{"formula": "WF6 adsorbed on bare TiN(100)", "case": "coverage 0.86 per nm², intact", "xc": "rev-vdW-DF2", "min. d(W–N), adsorbate W to surface N [Å]": 2.05}